Simulation summary

BaSr7Pb2Te10 (Amm2) by DFT-PBEsol → excess enthalpy over a mechanical mixture of I4/mmm Sr₄PbTe₅ and I4/mmm Ba₄PbTe₅ 6.058 meV per atom